Calculated properties

CdHg$_2$Zn$_2$Se$_5$ [R3m], +1.2% equibiaxial strain in (0001); DFT-PBEsol (remark: without LO-TO splitting); highest phonon wavenumber at q = 0 (without LO–TO splitting) 219 cm⁻¹
Ga$_3$AlN$_2$SbP [Cm]; DFT-PBEsol; E$_f$ -0.14 eV/atom
ZnCdSSe [Cm], at 0.5 GPa; MS-PBEl (remark: doubtful: the cell isn't fully relaxed); volume 24.3 Å³ per atom
NaLiCdO$_2$ [P3m1], under biaxial strain of +3% in the (11$\bar{2}$0) plane, other dimensions fixed; r2SCAN+D4 (remark: without LO-TO splitting); highest phonon wavenumber at q = 0 (without LO–TO splitting) 493 cm⁻¹